DFT results

PdPt3Si4 (Pm) by DFT (PBE) -> volume 15 Å³ per atom
NbMo2TiS8 (P3m1), under biaxial strain of +2% in the (0001) plane, other dimensions fixed by GFN1-xTB (tight binding) -> calculated band gap 0.0 eV
InSc2YN4 (I-4m2), -0.75% isotropic strain within the (001) plane by HSEsol -> calculated band gap 1.7 eV
PbSnSSe (R3m) by DFT (r2SCAN) -> volume 27 Å³ per atom